Simulation summary

r²SCAN gives Pb4SnSTe4 (space group R-3m) a calculated energy band gap of 0.65 eV.